Simulation summary

HSE06 run on monoclinic ZrO2 (P21/c), S on O's site, on the 4e site with 3 Zr + 1 O neighbours at a mean 2.21 Å finished: distance from the S atom to its nearest neighbour, O (charge +6) = 1.51 Å, displacement of the S atom from the lattice site (charge +6) = 1.34 Å, distance from the S atom to its nearest neighbour, O (charge +4) = 1.57 Å, displacement of the S atom from the lattice site (charge +4) = 1.01 Å, distance from the S atom to its nearest neighbour, O (charge +2) = 1.69 Å, displacement of the S atom from the lattice site (charge +2) = 1.40 Å
PBE0-D3(BJ)//ωB97X-D3(BJ) run on gas-phase dissociative ionization e⁻ + Zr(SiMe3)Cl3 → Zr(SiMe3)Cl2 + Cl⁺ + 2 e⁻ (remark: not checked against measurements) finished: thermochemical threshold energy at 0 K = 18.21 eV
r2SCAN run on TiC (titanium(IV) carbide) (Fm-3m), V_C–B complex (remark: not checked against measurements) finished: log10 of the vacancies per host atom needed to trap half of the B (100 °C) = -20.2, log10 of the vacancies per host atom needed to trap half of the B (400 °C) = -11.3, log10 of the vacancies per host atom needed to trap half of the B (800 °C) = -7.1
r²SCAN on HSE06 geometries run on elemental silicon-I, substitutional Mg (MgSi), defect charge 0, total spin 1, approximate point group C3v finished: net spin on all the Mg atoms = 0.20 electrons, net spin on all the Si atoms = 1.80 electrons
HSE06 run on nitrogen-on-oxygen substitutional defect in amorphous indium-gallium-zinc oxide (In:Ga:Zn molar ratio of 1:1:4), n-type limit (E_F at the CBM), ½N2 and ½O2 reservoirs, O site with pre-defect bonds to Zn of 1.94, 1.99, 2.01 and 2.02 Å (remark: a learned potential made the glass; not checked against measurements, and a related check on crystals missed; one site in one model; may include the glass's own relaxation; includes a lasting rearrangement of the glass) finished: formation energy (charge +1) = 5.28 eV
r2SCAN run on diamond-cubic germanium (Fd-3m), N-P pair (NGe–PGe), lowest-energy configuration for each charge state finished: relaxation volume (charge 0) = -22.3 Å³, slope of the formation energy with tensile biaxial strain in the (001) plane (charge 0) = 130 meV/%, slope of the formation energy with tensile strain under uniaxial stress along [110] (charge 0, minimum over orientations) = -11 meV/%, slope of the formation energy with tensile strain under uniaxial stress along [110] (charge 0, maximum over orientations) = 139 meV/%
r²SCAN+rVV10 run on one Li atom on free-standing graphene with a six-atom hole (one ring) whose 6 rim atoms are replaced by N, where it lands, in a periodic sheet of 66 atoms finished: work function (on the atom's side) = 3.97 eV
PBE0-D3(BJ) run on the gas-phase reaction Bi(OMe)3 → BiH(OMe)2 + HCHO (remark: not checked against measurements) finished: reaction enthalpy at 298 K = 132.5 kJ/mol, reaction entropy at 298 K and 1 bar = 161 J/(mol K)